Simulation summary

## fluorine-on-oxygen substitutional defect in InGaZnO4 (amorphous, 270 K/ps cooling), O site with bonds of 1.84 Å to Ga, 1.98 and 2.15 Å to Zn and 2.20 Å to In before substitution
DD-PBE0 results
remark: a learned potential made the glass; not checked against measurements; one site in one model
reaction energy ΔE for V_O (charge 0) + ½F2 → filled site (charge +1) with E_F at the conduction band minimum (negative if favourable): -3.84 eV
reaction energy ΔE for V_O (charge +2) + ½F2 → filled site (charge +1) with E_F at the conduction band minimum (negative if favourable): -5.51 eV